DFT results

We ran B3LYP-D4/C-PCM on the aqueous cleavage of the Si-Si bond of Si(OH)2-Si on an edge of a ten-atom cage cut from silicon and capped with H, as on a (100) face (a cluster model of silicon) by water (helped by NH3) (3 further explicit waters, etchant at 1 mol/L, associative path) (remark: this method missed its lab check) and found that its Gibbs energy rise at 25 °C (between the two points that set ωB97M-V's barrier) is 65.3 kJ/mol.
We ran B3LYP-D4/C-PCM on Si–N bond cleavage by F⁻ in the silicon nitride cluster model Si(OH)3-NHSiH3 in aqueous solution (with 2 extra explicit water molecules and 1 M etchant, via an associative route) (remark: this method missed its lab check; ωB97M-V's Si-N barriers are far below those from measured etch rates) and found that its Gibbs energy rise at 25 °C (between the two points that set ωB97M-V's barrier) is 71.1 kJ/mol.
We ran B3LYP-D4/C-PCM on the aqueous cleavage of the Ti-N bond of TiF3-NHTi(OH)3 (a cluster model of the oxidised surface of a nitride of Ti) by OH⁻ (3 further explicit waters, etchant at 1 mol/L, hydrolysis) (remark: this method missed its lab check; rough, as its top isn't a saddle; the metal has fewer neighbors than in many solids, so may react far more easily than its film; the metal may hold too few waters; ωB97M-V's barriers on metals are below measured ones; forms with a further bridge, which can be much lower, were left out) and found that its Gibbs energy rise at 25 °C (between the two points that set ωB97M-V's barrier) is 7.5 kJ/mol.
When Si–N bond cleavage in SiF3-N(CH3)SiH3 (a cluster model of SiCN) by HF in aqueous solution (with 3 extra explicit water molecules and 1 M etchant, via an associative route) is calculated with B3LYP-D4/C-PCM (remark: this method missed its lab check; ωB97M-V's Si-N barriers are far below those from measured etch rates), the Gibbs energy rise at 25 °C (between the two points that set ωB97M-V's barrier) is 42.0 kJ/mol.
We ran B3LYP-D4/C-PCM on the aqueous cleavage of the Si-Br bond of Si(SiH3)3-Br (a cluster model of silicon after a halogen's etch) by HF2⁻ (4 further explicit waters, etchant at 1 mol/L, associative path) (remark: this method missed its lab check; rough, as its top isn't a saddle) and found that its Gibbs energy rise at 25 °C (between the two points that set ωB97M-V's barrier) is 30.8 kJ/mol.
We ran B3LYP-D4/C-PCM on the aqueous cleavage of the Si-Ge bond of SiH(GeH3)F-GeH3 (a cluster model of SiGe) by HF (3 further explicit waters, etchant at 1 mol/L, associative path) (remark: this method missed its lab check; ωB97M-V's barriers for Ge and SiGe are far above those from measured etch rates) and found that its Gibbs energy rise at 25 °C (between the two points that set ωB97M-V's barrier) is 93.4 kJ/mol.
When aqueous acid attack by H3O⁺ on cluster-modeled SiGe (Si(OH)3-GeH3) with hydrolytic Si-Ge bond rupture (with 3 extra explicit water molecules and 1 M etchant, via an associative route) is calculated with B3LYP-D4/C-PCM (remark: this method missed its lab check; probably too high, as the hydronium must stay beside the bond; ωB97M-V's barriers for Ge and SiGe are far above those from measured etch rates), the Gibbs energy rise at 25 °C (between the two points that set ωB97M-V's barrier) is 133.3 kJ/mol.
When the NH3-aided aqueous reaction of water with the SiCN model cluster Si(CH3)(NH2)2-NHSiH3 that breaks the Si–N bond (with 3 extra explicit water molecules and 1 M etchant, via an associative route) is calculated with B3LYP-D4/C-PCM (remark: this method missed its lab check; ωB97M-V's Si-N barriers are far below those from measured etch rates), the Gibbs energy rise at 25 °C (between the two points that set ωB97M-V's barrier) is 88.6 kJ/mol.
We ran B3LYP-D4/C-PCM on the splitting of SiH(GeH3)2-GeH3 (model cluster for SiGe) at its Si–Ge bond by the HF2⁻ anion together with the NH4⁺ cation in aqueous medium (3 additional explicit water molecules, 1 M preassociated etchant, associative pathway) (remark: this method missed its lab check; ωB97M-V's barriers for Ge and SiGe are far above those from measured etch rates) and found that its Gibbs energy rise at 25 °C (between the two points that set ωB97M-V's barrier) is 109.4 kJ/mol.
We ran B3LYP-D4/C-PCM on the aqueous cleavage of the Sc-N bond of Sc(OH)F(H2O)-NHSc(OH)2(H2O) (a cluster model of ScN) by HCl (3 further explicit waters, etchant at 1 mol/L, its parts already together, a path on which the metal first binds the new group) (remark: this method missed its lab check; the metal has fewer neighbors than in many solids, so may react far more easily than its film; the metal may hold too few waters; ωB97M-V's barriers on metals are below measured ones; forms with a further bridge, which can be much lower, were left out) and found that its Gibbs energy rise at 25 °C (between the two points that set ωB97M-V's barrier) is 50.6 kJ/mol.
We ran B3LYP-D4/C-PCM on the aqueous cleavage of the Mo-O bond of MoO2(OH)-OMoO2OH (a cluster model of MoO3) by F⁻ (2 further explicit waters, etchant at 1 mol/L, a path on which the metal first binds the new group) (remark: this method missed its lab check; the metal has fewer neighbors than in many solids, so may react far more easily than its film; the metal may hold too few waters; ωB97M-V's barriers on metals are below measured ones; forms with a further bridge, which can be much lower, were left out) and found that its Gibbs energy rise at 25 °C (between the two points that set ωB97M-V's barrier) is 29.9 kJ/mol.
We ran B3LYP-D4/C-PCM on the Si–Si bond-breaking reaction between OH⁻ and Si(OH)3-Si(GeH3)3, a cluster model for SiGe, in water (with 3 extra explicit water molecules and 1 M etchant, via an associative route) (remark: this method missed its lab check) and found that its Gibbs energy rise at 25 °C (between the two points that set ωB97M-V's barrier) is 68.8 kJ/mol.
When the aqueous oxidation of the Ge-H bond of GeH2(GeH3)-H (a cluster model of germanium) by H2O2 with F⁻ (+3 explicit H2O, [preassociated etchant] = 1 M, one-step oxidation) is calculated with B3LYP-D4/C-PCM (remark: this method missed its lab check; B3LYP-D4 and ωB97M-V disagree, so the saddle may be misplaced; ωB97M-V's barriers for Ge and SiGe are far above those from measured etch rates), the Gibbs energy rise at 25 °C (between the two points that set ωB97M-V's barrier) is 123.4 kJ/mol.
We ran B3LYP-D4/C-PCM on the H3O⁺-assisted cleavage of the Si–N bond of Si(NHSiH3)2(NH2)-NH2 (a Si3N4 model cluster) by H3PO4 in water (3 additional explicit water molecules, 1 M preassociated etchant, associative pathway) (remark: this method missed its lab check; ωB97M-V's Si-N barriers are far below those from measured etch rates) and found that its Gibbs energy rise at 25 °C (between the two points that set ωB97M-V's barrier) is 17.6 kJ/mol.